{"formula": "Se2 Si1", "sg": "P-3m1, trigonal", "xc": "r²SCAN+D3(BJ)", "lowest Γ-point phonon frequency excluding acoustic modes (imaginary reported as negative) [cm-1]": 134.3}
{"formula": "Au3 Ni1", "sg": "P4/mmm, tetragonal", "case": "under biaxial strain of -4.5% in the (001) plane", "xc": "DFT (r2SCAN)", "electronic density of states near the Fermi level (within about 0.2 eV) [states/eV per atom]": 0.598, "average band velocity magnitude at E_F [10⁵ m/s]": 5.357, "mean in-plane normal stress in the tension-positive convention [GPa]": -3.515}